Simulation summary

DFT (PBEsol) gives a (010)-oriented surface of Ba-Bi compound Ba2Bi3 [Immm, #71] (11.7 Å thick film) an electron work function of 3.70 eV.
DFT (LDA) gives a (11-20)-oriented surface of delta-tungsten mononitride (5.7 Å thick film) an electron work function of 4.70 eV. Experiment gives WN (phase not stated) a work function of 5 eV.
revPBE predicts that a (111)-cut slab of ordered Mg0.75Cd0.25 (ca. 8 Å thick, outermost cadmium exchanged for mercury) has an electron work function of 3.25 eV.
r²SCAN+rVV10 predicts that the (11-20) surface of Ni3Cu3Al2 [R-3m] (8.1 Å film) has an electron work function of 4.95 eV.
DFT (LDA) predicts that a 2D slab of Janus PtSSe (3-layer slab) (remark: doubtful) has an electron work function of 4.72 eV.
DFT (LDA) predicts that a (001) film of TiRuSi (about 7 Å thick (on the ordered crystal's own axes), with C for the outermost Si) has an electron work function of 3.48 eV.
DFT (LDA) predicts that the (100) surface of IrPdSi2 [Pmn21] (5.2 Å film) has an electron work function of 4.93 eV.
AM05 predicts that a (100)-cut slab of Ta-W compound TaW (ca. 8 Å thick, outermost tantalum exchanged for niobium) has an electron work function of 3.80 eV.
DFT (PBEsol) predicts that a (110)-cut slab of indium nitride (ca. 8 Å thick, outermost indium exchanged for aluminum) has an electron work function of 5.07 eV.
DFT (PBE) predicts that the (110) surface of IrCuAl2 [P4/mmm] (12.6 Å film) has an electron work function of 4.64 eV.
DFT (r2SCAN) predicts that a Ta atom occupying a W lattice site in a sheet of tungsten ditelluride (25% Ta-doped) has an electron work function of 4.87 eV.
DFT (PBE) predicts that a (11-20)-oriented surface of hafnium molybdenum nitride HfMoN2 [P-6m2, #187] (4.4 Å thick film) has an electron work function of 3.48 eV.